Computed values

Task: estimate the r2SCAN+rVV10 result for a surface O atom (bonded to 3 Zr, and to Zr of the adsorbate; 0.8 Å below the adsorbate-free surface's top heavy atom) beside intact adsorbed Zr(NEtMe)4 on hydroxylated monoclinic ZrO2(-111), with 4.5 bridging OH per nm² (coverage 0.75 per nm²) (remark: a bond of the surface opens).
Answer: shortest bond length O-Zr 2.19 Å, longest bond length O-Zr 2.31 Å and bond length O-Zr (to the adsorbate) 2.28 Å